## orthorhombic titanium disilicide (TiSi2) [Cmcm], zinc diffusion by exchange with a vacancy, on the Si site, paired with a V_Si, axes a < c < b
PBEsol on r2SCAN geometries results
remark: the same calculation in r2SCAN missed its lab check
activation energy of diffusion at a fixed vacancy concentration: 0.82 eV

## cubic nickel disilicide (NiSi2) [Fm-3m], scandium diffusion by exchange with a vacancy, starting from Sc_Ni + V_Ni, lowest-energy pair with Sc moved to the Si site
PBEsol on r2SCAN geometries results
remark: the same calculation in r2SCAN missed its lab check; an upper bound
activation energy of diffusion at a fixed vacancy concentration: 1.35 eV